DFT results

Co2FeB, (010) film, film thickness ~10 Å by HSE06 -> magnetization M 1.54 Bohr magnetons per atom
CeAl2Ge2 in P-3m1, (11-20) surface, 8.5 Å film by PBEsol (remark: doubtful) -> magnetization M 0.20 Bohr magnetons per atom